| compound | system | theory | remark | result |
|---|---|---|---|---|
| gas-phase reaction Zn(iPr-amd)(C2H5) → ZnH(iPr-amd) + C2H4 | iPr-amd: N,N'-diisopropylacetamidinate | RPBE//PBE0-D3(BJ) | not checked against measurements | reaction enthalpy at 298 K 78.3 kJ mol⁻¹ |
| silyl-transfer reaction TiBr₄ + Si₂H₆ → Ti(SiH₃)Br₃ + SiH₃Br in the gas phase | - | r2SCAN-D4//ωB97X-D3(BJ) | not checked against measurements | enthalpy of reaction at 298 K 91.8 kJ mol⁻¹ |
| insertion reaction TaF₅ + SiCl₂ → Ta(SiCl₂F)F₄ in the gas phase | - | PBE0-D3(BJ)//ωB97X-D3(BJ) | the same calculation in ωB97M-V missed its lab check on transition metals' reaction enthalpies | enthalpy of reaction at 298 K -110.6 kJ mol⁻¹ |
| insertion reaction SiH₄ + SiH₂ → Si₂H₆ in the gas phase | - | PW6B95-D3(BJ)//ωB97X-D3(BJ) | - | enthalpy of reaction at 298 K -232.4 kJ mol⁻¹ |
| gas-phase reaction Al(C2H5)I2 → Al(C2H5)I + I | - | PBE0-D3(BJ) | not checked against measurements | reaction enthalpy at 298 K 333.0 kJ mol⁻¹; entropy of reaction at 298 K and 1 bar 145 J/(mol K) |
| gas-phase reaction chd → cyclo[CH2CHCHCHCHCH] + H | chd: 1,3-cyclohexadiene | rev-vdW-DF2//PBE0-D3(BJ) | - | reaction enthalpy at 298 K 301.9 kJ mol⁻¹ |
| gas-phase ligand exchange TiCpCl3 + Si2H6 → TiHCpCl2 + SiH3SiH2Cl | - | CCSD(T)//ωB97X-D3(BJ) | not checked against measurements | enthalpy of reaction at 298 K 67.9 kJ mol⁻¹ |
| gas-phase reaction Al(N(CH3)2)(C2H5)2 → Al(N(CH3)2) + CH3CH2CH2CH3 | - | r2SCAN+rVV10//PBE0-D3(BJ) | not checked against measurements | reaction enthalpy at 298 K 112.3 kJ mol⁻¹ |